compound; space group; case; measured; method; remark; result
tetragonal Cu2Rh4HfSi; P4/mmm; -; -; DFT (PBEsol); -; volume 13.4 Å3/atom
tetragonal CuMn7N2; P4/mmm; -; -; DFT (r2SCAN); -; "DOS near EF (about ±0.2 eV) 0.499 states/eV per atom; degree of spin polarisation around EF 44.54 %; highest spin moment of any atom 3.054 μ_B"
monoclinic Al8Pt4IrCo; C2/m; biaxially strained by -1.6% in the (010) plane; -; hybrid DFT (HSE06); -; "DOS near EF (about ±0.4 eV) 0.127 states/eV per atom; strain energy 8.354 meV/atom; avg. in-plane stress (+ = tension) -5.835 GPa"
Si3C2Sn; P3m1; at 12 GPa; -; DFT (r2SCAN); -; (V − V0)/V0 -7.707 %
tetragonal Sn2AgCa; P4/nmm; -; -; hybrid DFT (HSE06); without LO-TO splitting; highest-frequency Γ mode without LO–TO splitting 193 cm-1
orthorhombic CuV2; Fmmm; (001) plane strained biaxially by +2.4%, remaining dimensions unchanged; -; DFT (PBEsol); -; "average vF 3.186 10⁵ m/s; strain energy 16.29 meV/atom; avg. in-plane stress (+ = tension) 8.507 GPa"
monoclinic CH3Cl; P21/c; at a pressure of 4 GPa; -; r2SCAN+D3(BJ); -; electron effective mass 1.22 mₑ
tetragonal NiPdPt2Co2; P4mm; biaxially strained by +0.75% in the (001) plane; -; DFT-LDA; -; net magnetic moment μ 0.90 Bohr magnetons per atom
orthorhombic Al3RhTi2; Cmmm; -; -; MACE-MPA-0 (machine-learned potential); -; formation energy -0.60 eV per atom
PbLiSeF; P4/nmm; -; -; r2SCAN-L; -; hole effective mass (harmonic mean over directions) 0.817 mₑ
tetragonal Cu4Pd5; I4/mmm; biaxially strained by -2% in the (100) plane; -; hybrid DFT (HSE06); -; calculated Eg 0.00 eV
rhombohedral InAgS2; R-3m; -; InAgS2 (tetragonal chalcopyrite, I-42d): band gap = 1.87 eV; hybrid DFT (HSE06); -; calculated Eg 1.03 eV
RuCoCuAl; P4mm; +4.5% shear strain between [001] and [110]; -; rMS-RPBEl; -; net magnetic moment μ 0.47 Bohr magnetons per atom
Ba6FeCoC8; P-1; -; -; BEEF-vdW; -; net magnetic moment μ 0.06 Bohr magnetons per atom
NbW2B6; R-3m; -; -; DFT (r2SCAN); -; volume 8.9 Å3/atom
monoclinic NbLaSr2O6; C2/m; -; -; GW (G0W0 from r2SCAN); -; calculated Eg 4.81 eV
In4GeSb2Se; I-42m; -; -; vdW-DF2; -; formation energy -0.19 eV per atom
trigonal Al3Ga3N4P2; P3m1; -; -; hybrid DFT (HSE06); doubtful: it includes the strain energy of another functional's geometry; formation energy -0.67 eV per atom
monoclinic S; P21/c; -; -; DFT-LDA; -; calculated minimum vertical band gap 2.260 eV
cubic Fe3As; Pm-3n; -; -; DFT (PBEsol); -; volume 11.7 Å3/atom
orthorhombic In4SiS3; Cmmm; -; -; v2-sregTM; -; DOS near EF (about ±0.4 eV) 0.297 states/eV per atom
trigonal VMo3S2Se6; P3m1; -; -; rev-vdW-DF2; -; "DOS near EF (about ±0.4 eV) 0.514 states/eV per atom; degree of spin polarisation around EF 0.19 %; highest spin moment of any atom 0.281 μ_B"
tetragonal AuNb; P4/mmm; biaxially strained by +2% in the (001) plane; -; DFT (r2SCAN); -; volume 17.7 Å3/atom
Sc2RuNi; P4/mmm; -; -; DFT (PBEsol); -; "C13 82.36 GPa; C33 234.8 GPa; C44 53.96 GPa; ν (Hill average) 0.295; vL (polycrystal) 5.790 km/s; transverse sound velocity vt of the polycrystalline aggregate 3.121 km/s"